Simulation summary

crystal	symmetry	system	method	remark	result
rhombohedral Y8CSe3S4	R-3m	-	HSE06	-	average DOS within approximately ±0.4 eV of the Fermi level 0.293 states/eV per atom
orthorhombic LaCu2Sb2	Cmme	bismuth atom occupying an antimony lattice site (Bi_Sb) (4-fold site), 1/12 substitution	LDA	-	average DOS within approximately ±0.4 eV of the Fermi level 0.298 states/eV per atom
tetragonal TaPt	P4/nmm	cobalt atom occupying a platinum lattice site (Co_Pt), 1/16 substitution	HSE06	-	average DOS within approximately ±0.4 eV of the Fermi level 0.358 states/eV per atom
hexagonal Nb2Mo3N5	P-6m2	-	r²SCAN+SOC	-	average DOS within approximately ±0.4 eV of the Fermi level 0.436 states/eV per atom
B2 CoAl	Pm-3m	lithium atom occupying an aluminum lattice site (Li_Al), 1/16 substitution	LDA	-	average DOS within approximately ±0.4 eV of the Fermi level 0.395 states/eV per atom
tetragonal Sr2Zn4GaSn3	P-4m2	-	HSE12	-	average DOS within approximately ±0.4 eV of the Fermi level 0.194 states/eV per atom
hexagonal CaHf3N4	P63/mmc	neutral hafnium interstitial (Hf_i), 48-atom supercell	r2SCAN	-	average DOS within approximately ±0.4 eV of the Fermi level 0.240 states/eV per atom
Au5Ag4Al	P4/mmm	Tl substituting for Al, 1 in 4	r2SCAN	-	average DOS within approximately ±0.4 eV of the Fermi level 0.265 states/eV per atom
tetragonal Sr3CaFe4O12	P4/mmm	-	PBEsol	-	average DOS within approximately ±0.4 eV of the Fermi level 0.244 states/eV per atom; near-EF spin polarization -35.33 %; maximum site-projected spin moment 2.674 μB
orthorhombic Fe3O4	Cmcm	arsenic atom occupying an oxygen lattice site (As_O) (site 2 of 3), 1/24 substitution	r2SCAN	doubtful: the cells may differ in a second way, such as a distortion that only some of them made, so their differences needn't come from the stated change	average DOS within approximately ±0.4 eV of the Fermi level 0.358 states/eV per atom; near-EF spin polarization 11.18 %; total magnetization of the cell 2.208 μB
tetragonal Zr2VMnGe2	P-4m2	-	r2SCAN	doubtful	average DOS within approximately ±0.4 eV of the Fermi level 0.481 states/eV per atom; near-EF spin polarization -1.56 %; maximum site-projected spin moment 3.356 μB
orthorhombic InGaSbBi	I212121	-	rSCAN	-	average DOS within approximately ±0.4 eV of the Fermi level 0.063 states/eV per atom
rhombohedral TiMoC	R3m	neutral titanium vacancy (V_Ti) (site 1 of 2), 24-atom supercell	TM	-	average DOS within approximately ±0.4 eV of the Fermi level 0.713 states/eV per atom
orthorhombic DyWB4	Pbam	-	PBEsol	-	average DOS within approximately ±0.4 eV of the Fermi level 0.862 states/eV per atom; near-EF spin polarization -80.27 %; maximum site-projected spin moment 4.815 μB
NiAl	P3m1	-	WC	-	average DOS within approximately ±0.4 eV of the Fermi level 0.668 states/eV per atom
monoclinic Sc3Cu4Si4	C2/m	aluminum atom occupying a silicon lattice site (Al_Si) (3-fold site), 1/12 substitution	r2SCAN	-	average DOS within approximately ±0.4 eV of the Fermi level 0.285 states/eV per atom
tetragonal Hf2ZrTiN4	P4/mmm	boron atom occupying a nitrogen lattice site (B_N) (next to 4 Hf and 2 Zr), 1/16 substitution	HSE12s	-	average DOS within approximately ±0.4 eV of the Fermi level 0.314 states/eV per atom
Zr8N7	C2/m	O substituting for N (site 4 of 4), 1 in 14	PBEsol	-	average DOS within approximately ±0.4 eV of the Fermi level 0.355 states/eV per atom
tetragonal Hf2Pd9Sn	P4/mmm	gold atom occupying a palladium lattice site (Au_Pd) (site 1 of 4), 1/18 substitution	HISS	-	average DOS within approximately ±0.4 eV of the Fermi level 0.190 states/eV per atom
trigonal CoSi4	P3121	neutral silicon vacancy (V_Si) (site 2 of 3), 30-atom supercell	optPBE-vdW	doubtful: the average over energy may be far from the value at the Fermi level itself, and can even change the other way	average DOS within approximately ±0.4 eV of the Fermi level 0.280 states/eV per atom
Hf2NbS3Te3	P3m1	neutral Te vacancy (site 3 of 3), 36-atom cell	v2-sregTM	-	average DOS within approximately ±0.4 eV of the Fermi level 0.497 states/eV per atom
ZrTi2NiSi4	Pm	W substituting for Zr, 1 in 4	HISS	doubtful: the average over energy may be far from the value at the Fermi level itself, and can even change the other way	average DOS within approximately ±0.4 eV of the Fermi level 0.362 states/eV per atom
orthorhombic Y5Co2Si	Fmmm	-	PBEsol	-	average DOS within approximately ±0.4 eV of the Fermi level 1.024 states/eV per atom
tetragonal TiCo2Pt	P42/mmc	neutral hydrogen interstitial defect (H_i), 32-atom supercell	r2SCAN	doubtful	average DOS within approximately ±0.4 eV of the Fermi level 0.484 states/eV per atom; near-EF spin polarization -73.53 %; total magnetization of the cell 13.62 μB; maximum site-projected spin moment 1.401 μB